Al4AsSb3 in I-42m, no. 121 (+2.4% biaxial strain in the (001) plane) was studied in revPBE, where its calculated smallest valence-to-conduction band gap at the same k-point equals 0.880 eV.